monoclinic hafnia, Ba incorporated on the Hf sublattice, net spin moment: 1 μB for charge -1, 0 μB for charge -2 by DD-r2SCAN (remark: one charge is never the lowest (negative U); such values missed their lab check) => vertical emission energy if radiative (electron capture at charge -1) 2.88 eV, vertical photoionization energy (electron release from charge -2) 5.87 eV
zinc blende Al0.67Sc0.33N doped with 33.3% Ga on the cation sites, zero external stress, random alloy modelled by one Sc16Al16Ga16N48 SQS by PBEsol (remark: not checked against measurements) => energy relative to the wurtzite phase 72.3 meV per formula unit
Si(100)-(2×1) with the dangling bond of every dimer atom saturated by one Cl, surface Si atom (bonded to 3 Si, and to C of the adsorbate; 1.9 Å below the adsorbate-free surface's top heavy atom) beside reacted AlMe2(OiPr) (split into C4H10AlClO (with Cl from the slab, with no bond to the surface) and CH3 (on Si)), surface coverage 0.85 nm⁻² by HSE06 ΔSCF on r2SCAN+rVV10 geometries (remark: its lab check passed, but had no case like this; other products may be lower) => core-level Si 2p3/2 binding energy (from the vacuum level of the adsorbate-free surface, calibrated to one measured line) 105.26 eV, core-level Si 2p3/2 binding-energy shift (relative to the substrate's own line) 0.19 eV
the gas-phase dissociative electron attachment e⁻ + Ta(NtBu)(NMe2) → Ta(NtBu) + NMe2⁻ by PBE0-D3(BJ)//ωB97X-D3(BJ) (remark: not checked against measurements) => thermochemical threshold energy at 0 K 3.29 eV
gas-phase dissociative ionization e⁻ + SiMe2(SiH3) → SiMe(SiH3) + CH3⁺ + 2 e⁻ by CCSD(T)//ωB97X-D3(BJ) (remark: not checked against measurements) => thermochemical threshold energy at 0 K 12.61 eV
a shorted capacitor of polar (Pca21) Hf0.5Zr0.5O2 (111) between Ru(0001) electrodes, 6 cation planes thick, ordered alloy, hcp Ru strained to fit the film, abrupt single-domain model, polarization counted from cubic fluorite, with Al in place of all the outermost cations and 1/2 O removed for each outermost cation at its top interface, polarized toward the top interface by LDA on r2SCAN+rVV10 geometries (remark: the same calculation in HSE06 missed its lab check) => electron barrier (interface that the polarization points away from) 1.48 eV, electron barrier (interface that the polarization points toward) 1.49 eV, hole barrier (interface that the polarization points away from) 2.51 eV, hole barrier (interface that the polarization points toward) 2.51 eV
porous organosilicate glass (SiCOH) with a CH3:Si ratio of 2:3 (Si27C18O45H54 model), one CO2 molecule, lowest-energy site in one cell, centered 2.99 Å from the nearest atom of the pristine glass, shortest contact O–H 2.53 Å by r2SCAN+rVV10 (remark: not checked against measurements; the glass is a bond-switching model) => solution energy (from the free gas, negative if bound) -0.45 eV, zero-point correction to the solution energy 0.02 eV
isolated neutral Cr–Pt atom pair, lowest-lying electronic state obtained by scalar-relativistic r2SCAN => highest occupied orbital energy (0.3 Å apart) -5.88 eV, highest occupied orbital energy (0.35 Å apart) -5.91 eV, highest occupied orbital energy (0.4 Å apart) -3.85 eV, highest occupied orbital energy (0.45 Å apart) -3.64 eV, highest occupied orbital energy (0.5 Å apart) -3.62 eV, highest occupied orbital energy (0.6 Å apart) -4.25 eV
isolated neutral S–Y atom pair, head-on approach along the lowest potential curve found, at the stated c.m. energy by scalar-relativistic ωB97M-V (remark: not checked against measurements) => distance of closest approach (at 1000 eV) 0.531 Å, distance of closest approach (at 3000 eV) 0.3571 Å
interstitial O in amorphous In-Ga-O with an In/Ga atomic ratio of 1/5, peroxide configuration when the defect charge is 0, one O coordinated to Ga at 1.99 and 2.07 Å, the other to Ga at 1.88 and 2.34 Å, Fermi energy at the conduction band edge, relative to ½O2 by HISS (remark: a learned potential made the glass; not checked against measurements, and a related check on crystals missed; one site in one model) => formation energy (charge 0) 0.91 eV, formation energy (charge -2) -3.80 eV
OsTiSi (No. 46), structure optimized with r2SCAN, axes chosen so that b > a > c by r2SCAN+SOC => product ρλ of resistivity and mean free path (constant mean free path, along a) 22.3 ×10⁻¹⁶ Ω m², product ρλ of resistivity and mean free path (constant mean free path, along b) 61.1 ×10⁻¹⁶ Ω m², product ρλ of resistivity and mean free path (constant mean free path, along c) 58.5 ×10⁻¹⁶ Ω m², product ρλ of resistivity and mean free path (constant mean free path, from the conductivity's mean over directions) 38.3 ×10⁻¹⁶ Ω m²
amorphous InGaZnO4 surface with OH at an areal density of 6.9 nm⁻², surface Ga atom (bonded to 4 O, and to N of the adsorbate; 0.8 Å below the adsorbate-free surface's top heavy atom) beside intact adsorbed Ti(NMe2)4, surface coverage 0.86 nm⁻² by r2SCAN ΔSCF on r2SCAN+rVV10 geometries (remark: its lab check passed, but had no case like this; one small patch, and a learned potential made the glass; the surface is metastable, as it has a lower form) => core-level Ga 2p3/2 binding-energy shift (relative to the substrate's own line) -0.05 eV, initial-state part of the Ga 2p3/2 shift (relative to the substrate's own line) -0.24 eV, final-state (screening) part of the Ga 2p3/2 shift (relative to the substrate's own line) 0.19 eV
bare TiN(100) versus amorphous SiO2 with 4.1 OH per nm², initial uptake of MoCl5 after the inhibitor hexafluoroacetylacetone (enol) (100 Pa; a layer with a one-molecule gap in each cell wherever it stays), precursor at 10 Pa by transition-state theory on optB88-vdW//r2SCAN+rVV10 (no better than guessing on published processes) (remark: r2SCAN+rVV10 missed its lab check on sticking probabilities; first steps on ideal surfaces, not a film's selectivity; one patch of a glass that a learned potential made; the slab has a lower form; this approach missed its lab check on selectivity; uptake on SiO2 may be too low; uptake on TiN(100) may be too high) => log10 of the uptake rate on TiN(100) over that on SiO2 (250 °C) 0.0, log10 of the uptake rate on TiN(100) over that on SiO2 (400 °C) 0.4, log10 of the uptake rate on TiN(100) over that on SiO2 (550 °C) 1.0
amorphous MoO3 with 4.1 OH/nm² (model of the native oxide on Mo), reaction [C2H5O]* + Hf(NMe2)4 → NMe2* + [C2H5O]Hf(NMe2)3 (Hf(NMe2)4 = tetrakis(dimethylamido)hafnium) at a full inhibitor layer of ethanol (bound by EtOH + OH* → C2H5O* + H2O; 3.4 per nm²), less one molecule per cell,, A = 1.46 nm² per cell by rev-vdW-DF2//r2SCAN+rVV10 (remark: not checked against measurements; a higher saddle may lie on the way; a structure isn't fully relaxed; from a constrained structure, not a true saddle; its electronic state is in doubt; one patch of a glass that a learned potential made) => activation barrier (from the adsorbed state) 0.31 eV
R-type 2L-WS2 in a sliding-induced stacking transition from AbA BcB to AbA CaC, strain: -2% biaxial, stacking order: bottom → top, anions: uppercase by optB86b-vdW (remark: not checked against measurements; sensitive to the choice of valence shells) => energy of a shear domain wall (Frenkel-Kontorova model) 1.003 eV/nm, energy of a tensile domain wall (Frenkel-Kontorova model) 1.590 eV/nm, width of a tensile domain wall (Frenkel-Kontorova model) 7.42 nm
reaction Al(C2H5)(Cp)* → Al(C2H5)* + (Cp)* on Al-terminated Al3Ta(110) by r2SCAN+rVV10//rev-vdW-DF2 (remark: the same calculation in rev-vdW-DF2 missed its lab check; the saddle has no imaginary mode on a rigid slab) => activation barrier from the adsorbed reactant 0.28 eV